Calculated properties

compound	space group	system	method	calculated fundamental band gap from G₀W₀ [eV]	measured
BeAu2O4	P4/nmm	-	G₀W₀@r2SCAN	3.15	-
TlYZnS3	Cmcm, orthorhombic	-	G₀W₀@r2SCAN	3.72	-
Cs2AgI3	Pnma, orthorhombic	against: Si	G₀W₀@r2SCAN	4.71	-
SrGe(BO3)2	R-3, rhombohedral	-	G₀W₀@r2SCAN	7.82	-
cubic ScN	-	-	G₀W₀@r2SCAN	1.09	band gap = 0.9 eV
MgCO3	Pnma, orthorhombic	-	G₀W₀@r2SCAN	8.80	-
Cd2SCl2	P-3m1, trigonal	-	G₀W₀@r2SCAN	3.50	-
In5O5(OH)Cl4	P21/m	-	G₀W₀@r2SCAN	3.74	-